DFT results

According to DFT (r2SCAN), the rhombohedral IrO6Sr4 (10-11) surface (R-3c) (outermost layer Sr, subsurface 2 O, from the bulk band edges) has an electron affinity χ of 2.94 eV.

According to hybrid DFT (HSE06), H_{i} in monoclinic Ga2O4Sr (P21/c) has a trap level E_t − E_v (+1/-1) of 3.97 eV and a trap depth E_c − E_t (+1/-1) of 0.60 eV.

According to PBE0, the Al_{Hf}–La_{Hf} center in monoclinic ordered Hf0.5Zr0.5O2 (Pc) (alloy in an ordered configuration) (remark: the host may rearrange around Al_Hf–La_Hf(0)) has a trap level E_t − E_v (0/-2) of 1.98 eV.

At the DFT (r2SCAN) level, the monoclinic EuKO3Pd (100) surface (C2/m) (outermost layer O, subsurface EuO, from the bulk band edges) shows an ionisation energy of 3.24 eV.

At the DFT (r2SCAN) level, the orthorhombic CuGd2O4 (100) surface (Cmce) (outermost layer a half-occupied layer of CuO2, subsurface Gd) shows a surface energy σ of 1.37 J m-2.

At the DFT (r2SCAN) level, the trigonal CaO8Zn7 (11-20) surface (P3m1) (outermost layer a half-occupied layer of Zn4O2, subsurface O) shows a scalar surface stress ½ Tr f (positive if tensile) of 0.6 N/m.

At the DFT (r2SCAN) level, the orthorhombic Bi2O2S (110) surface (Pnnm) (outermost layer Bi, subsurface O) shows a surface energy σ of 0.48 J m-2.

According to r²SCAN with HSE06 band edges, Mn_{Ga} in CuAu-ordered GaAs0.5P0.5 has a trap level E_t − E_v (0/-1) of 0.49 eV and a trap depth E_c − E_t (0/-1) of 1.41 eV.